Computed values

When the reaction OH* + BuSH → SBu* + H2O (BuSH = butanethiol) on Si(100)-2×1 fully covered by H–Si–Si–OH dimers with the same orientation along the row (1.18 nm² of surface per supercell) is calculated with r²SCAN+rVV10, the H–O separation at the saddle point for the bond that forms is 1.01 Å, the Si–S separation at the saddle point for the bond that forms is 2.62 Å, the dTS(S–H) of the bond cleaved in the reaction is 2.05 Å, the dTS(Si–O) of the bond cleaved in the reaction is 1.86 Å, the lower bound on the imaginary frequency of the transition state is 80 cm-1 and the ZPE correction to the transition-state energy, relative to the separated reactants is 0.07 eV.
When an H atom (neighbours In at 1.81 Å (which has 4 O), In at 2.02 Å (3 O); nearest O at 2.45 and 2.69 Å) at an O vacancy holding one H (charge 0; as H on metal; the missing O was bonded to 3 In; nearest metals In at 1.7 Å, Zn at 2.4 Å, In at 2.5 Å, Zn at 2.5 Å and Zn at 3.2 Å) in amorphous In-Zn oxide (In:Zn = 2:1) is calculated with LAK on r²SCAN geometries (remark: not checked against measurements; a learned potential made the glass; the structure isn't a minimum in HSE06; it may ionize in a larger cell; this form is never the stable one in HSE06), the isotropic part of the ¹H hyperfine tensor is 174 MHz, the principal value of A(¹H) with the smallest magnitude is 173 MHz, the ¹H HFCC (intermediate-magnitude principal component) is 174 MHz and the strongest principal hyperfine coupling to the hydrogen-1 nucleus is 177 MHz.
We ran r²SCAN on a H interstitial defect in α-Al2O3 (space group No. 167) (net spin moment: 1 μB for charge 0, 0 μB for charge -1) (remark: one charge is never the lowest (negative U); such energies were too low in their lab check) and found that its vertical photoluminescence energy for electron capture at charge 0 is 0.62 eV, its vertical photoionization energy for electron emission from charge state -1 is 5.36 eV, its photon energy of vertical emission on hole capture at charge -1, if radiative is 1.79 eV and its vertical valence-band-to-defect transition energy, initial charge 0 is 6.53 eV.
We ran HSE on Sc,Nb-codoped polar orthorhombic HfO2 (Pca2₁) with 3.12% Sc and 3.12% Nb on the cation sites (fully relaxed, single Hf30ScNbO64 SQS) (remark: not checked against measurements) and found that its VRH bulk modulus is 216 GPa and its shear modulus G (VRH) is 117 GPa.
When calcium-doped HfO2, antipolar orthorhombic phase (Pbca), 3.12% of cation sites doped, 1.56% of oxygen sites vacant as compensation (in-plane lattice fixed to the polar phase's (001) plane at +3% biaxial strain, most stable orientation of this phase, one Hf31CaO63 special quasirandom structure) is calculated with r²SCAN+rVV10, the mean Ca charge state from Bader partitioning, positive for electron loss is 1.59 e, the mean Hf charge state from Bader partitioning, positive for electron loss is 2.73 e and the mean O charge state from Bader partitioning, positive for electron loss is -1.37 e.
We ran rev-vdW-DF2 on Mo(C6H6)2 on Si-terminated hexagonal MoSi2(10-11) and found that its longest Mo–C bond in the adsorbed species is 2.31 Å and its maximum C–C bond distance in the adsorbate is 1.43 Å.
When SiF4 adsorbed on bare monoclinic ZrO2(-111) (coverage 0.75 per nm², reacted: split into SiF3 (on O and Zr) and F (on Zr), 1 Si-F bond opened) is calculated with RPBE-D3//r²SCAN+rVV10 (remark: not checked against measurements; other products may be lower), the reactive adsorption energy relative to the gas-phase molecule (negative = exothermic) is -1.65 eV.
When the gas-phase reaction AlF3(SMe2) → AlF3 + Me2S is calculated with ωB97M-V//PBE0-D3(BJ) (remark: this method missed its lab check), the BDE at 298 K is 124.0 kJ mol⁻¹, the reaction Gibbs free energy at 298 K and 1 bar is 80 kJ mol⁻¹, the reaction Gibbs free energy at 500 K and 1 bar is 49 kJ mol⁻¹ and the reaction Gibbs free energy at 700 K and 1 bar is 19 kJ mol⁻¹.
When a C atom (bonded to 3 H and C; the higher in binding energy of 2 such; one of 2 alike) of gaseous N,N'-diisopropylformamidine (HiPr-fmd) (single molecule in vacuum) is calculated with r²SCAN+rVV10, the C-H bond distance is 1.09 Å and the interatomic distance between bonded C atoms is 1.53 Å.
We ran transition-state theory with Eckart tunneling on ωB97M-V//ωB97X-D3(BJ) on the gas-phase reaction HCl + cyclo[OSiH2OSiH2OSiH2] → HOSiH2OSiH2OSiH2Cl (second reactant: a molecular model of a siloxane ring of three Si; surface modeled: silica) (remark: not checked against measurements; part of the path wasn't followed, so the barrier may be higher) and found that its log10 of the bimolecular rate constant in cm³/(molecule·s) at 100 °C (high-pressure limit) is -24.6, its log10 of the bimolecular rate constant in cm³/(molecule·s) at 200 °C (high-pressure limit) is -22.0, its log10 of the bimolecular rate constant in cm³/(molecule·s) at 300 °C (high-pressure limit) is -20.3 and its log10 of the bimolecular rate constant in cm³/(molecule·s) at 400 °C (high-pressure limit) is -19.1.
When Al(N(CH3)2)(C2H5)2 on the Al-terminated Al3Ti(110) surface is calculated with RPBE//rev-vdW-DF2 (remark: the same calculation in rev-vdW-DF2 missed its lab check; some starts fell apart, so it may be short-lived), the adsorption energy E_ads (negative = bound) is -0.44 eV and the ΔEf [Al(s), CH4(g), NH3(g), H2(g) reference] is 4.89 eV.
When the CsCl-type RuAl Σ3 (112)[1-10] symmetric tilt boundary with P replacing Ru (boundary loaded with 1.15 solute atoms per nm²) is calculated with LAK + Landauer transport (remark: the same calculation in r2SCAN missed its lab check on pure metals' clean boundaries; may not be converged), the RA_doped − RA_clean is 0.381 fΩ m², the resistance-area product is 1.08 fΩ m², the mean probability of electron backscattering at the interface is 59.5 % and the Landauer conductance divided by cross-sectional area is 0.5520 ×10¹⁵ S/m².
When gaseous TeH(SiH3) is calculated with PBE0-D3(BJ), the molecular dipole is 0.57 D, the HOMO eigenvalue is -6.57 eV, the calculated HOMO–LUMO gap is 5.69 eV, the ZPE is 82.1 kJ mol⁻¹, the S°(298 K) is 298 J/(mol K) and the calculated harmonic wavenumber of the strongest IR absorption band is 882 cm-1.
When InGaZnO4 (R3m) with Se on 2.78% of the O sites (1.4×10²¹ cm⁻³) (crystal with Ga and Zn in separate layers, periodic array of neutral dopants, site beside 1 Ga and 3 Zn, at the undoped r2SCAN lattice, site symmetry m, no spin-orbit coupling) is calculated with HSE06 on r²SCAN geometries (remark: not checked against measurements; another form is close in energy, and other methods may prefer it; the valence band edge is ill-defined), the calculated mean height above the valence band edge of the impurity band in the forbidden gap is 0.64 eV, the calculated lower edge of the in-gap impurity band relative to the VBM is 0.53 eV, the calculated maximum energy of the in-gap impurity band (IB), referenced to Ev is 0.81 eV, the in-gap impurity band (IB) occupancy is 100 %, the Se contribution to the impurity band in the band gap is 37 % and the contribution of the atoms neighboring Se to the in-gap impurity band is 16 %.
We ran r²SCAN on an O atom (neighbours Ga at 1.81 Å (which has 3 O), Ga at 1.89 Å (4 O), In at 2.36 Å (6 O); 2.26 Å from the defect) at an O vacancy (charge +1; the missing O was bonded to 3 Ga; nearest metals Ga at 1.7 Å, Ga at 1.9 Å, Ga at 2.3 Å, In at 3.5 Å and Ga at 3.7 Å) in a-InGaO (In:Ga = 1:5) (remark: not checked against measurements; a learned potential made the glass; this form is never the stable one in HSE06) and found that its ¹⁷O isotropic hyperfine coupling constant is -35.6 MHz, its smallest-magnitude principal value of the ¹⁷O hyperfine tensor is -18.4 MHz, its principal value of A(¹⁷O) with the second-largest magnitude is -18.5 MHz and its largest-magnitude principal component of the oxygen-17 hyperfine interaction is -70.0 MHz.
When F in place of one Mo atom 5.2 Å below the Mo(111) surface (F relaxes off the site) is calculated with rev-vdW-DF2 (remark: this method missed its lab check on pure metals), the reaction energy for substituting F for Mo, consuming HF(g) and yielding ½ H2(g) and Mo(s) is 3.77 eV.
We ran HSE on the As–vacancy complex (As_Si–Vac_C) in 4H-SiC (space group No. 186) (hexagonal Si site plus cubic (k) C site, M(q = +3) = 0 μ_B, M(q = +2) = 1 μ_B) (remark: the pair isn't bound at some charges; such values missed their lab check) and found that its lattice relaxation energy in charge state +3, starting from the relaxed structure of charge state +2 is 0.53 eV, its mean number of phonons emitted (Huang–Rhys factor) on relaxing in charge state +3 from the charge +2 geometry is 14, its effective vibrational quantum ħΩ at charge +3 along the generalized coordinate Q between charge states +3 and +2 is 33 meV, its lattice relaxation energy in charge state +2, starting from the relaxed structure of charge state +3 is 0.51 eV, its mean number of phonons emitted (Huang–Rhys factor) on relaxing in charge state +2 from the charge +3 geometry is 14 and its effective vibrational quantum ħΩ at charge +2 along the generalized coordinate Q between charge states +3 and +2 is 32 meV.
When the surface reaction CH3C(O)NCH2(ads) + O(ads) → CH3C(O)NCH(ads) + OH(ads) on Rh(111) is calculated with r²SCAN+rVV10//rev-vdW-DF2 (remark: the same calculation in rev-vdW-DF2 missed its lab check; the slab's lower magnetic state isn't used), the activation barrier from reactants adsorbed at infinite separation is 1.64 eV.
When a Hg-on-Si substitution in zinc-blende Si0.5Ge0.5 (ordered alloy, total magnetic moment 1 μB for q = -1 and 0 μB for q = -2) is calculated with DD-r²SCAN (remark: such values missed their lab check), the lattice relaxation energy in charge state -1, starting from the relaxed structure of charge state -2 is 0.09 eV, the mean number of phonons emitted (Huang–Rhys factor) on relaxing in charge state -1 from the charge -2 geometry is 5.7, the effective vibrational quantum ħΩ at charge -1 along the generalized coordinate Q between charge states -1 and -2 is 15 meV, the lattice relaxation energy in charge state -2, starting from the relaxed structure of charge state -1 is 0.13 eV, the mean number of phonons emitted (Huang–Rhys factor) on relaxing in charge state -2 from the charge -1 geometry is 7.5 and the effective vibrational quantum ħΩ at charge -2 along the generalized coordinate Q between charge states -1 and -2 is 17 meV.
When a free-standing 1.06 nm thick (110) film of AlIr (space group No. 221) (5 layers of atoms, upper face decorated with ordered nitrogen adatoms (7.9 nm⁻²), J ∥ [1-10], T = 300 K) is calculated with PBEsol + non-self-consistent spin-orbit coupling on rescaled r²SCAN geometries (remark: not checked against measurements), the G_ball/W is 6.04 G₀/nm, the ballistic conductance normalised to cross-sectional area is 0.442 ×10¹⁵ S/m², the conductance per unit cross section relative to bulk in the ballistic limit is 1.44, the bulk-normalized conductivity (CRTA, same τ as bulk) is 1.03 and the ballistic conductance relative to the clean film along the same crystal direction is 1.16.
We ran scalar-relativistic LDA on a free pair of neutral manganese and platinum atoms (lowest-energy state found, classical scattering from the repulsive branch, as a function of c.m. collision energy) (remark: not checked against measurements) and found that its σMT(E = 100 eV) is 4.08 Å², its σMT(E = 300 eV) is 2.69 Å², its σMT(E = 1000 eV) is 1.57 Å² and its σMT(E = 3000 eV) is 0.871 Å².
When Al(CH3CH(CH2)CH3)(Cp)* → Al(Cp)* + CH3CH(CH2)CH3* on Al/Co-terminated CoAl(110) is calculated with harmonic transition-state theory on RPBE//rev-vdW-DF2 (remark: a much lower path may exist), the log10(k_rev/s⁻¹) at 300 °C, per site at unit coverages is 0.5.
When polar orthorhombic (Pca21) HfO2 with Y on 6.25% of the cation sites, compensating vacancies on 1.56% of the O sites and uncompensated vacancies on 1.56% of the O sites (stress-free, one quasi-random Hf30Y2O62 cell, uniform polarization reversal with the polar and spacer layers swapping roles) is calculated with r²SCAN+rVV10, the V‡ per cation site is 33.30 Å3 and the calculated bandgap energy (at the transition state) is 1.5 eV.
When hydrogen interstitial defect in amorphous In-Ga-Zn oxide of metal composition In:Ga:Zn = 1:3:2 (168-atom supercell, sample 5, EF at the CBM, referenced to ½H2) is calculated with HSE (remark: a learned potential made the glass; not checked against measurements), the minimum formation energy among the sites for charge +1 is -0.82 eV and the formation energy E_f at the most favorable site for charge -1, with the -1 state restricted to the hydride is 0.62 eV.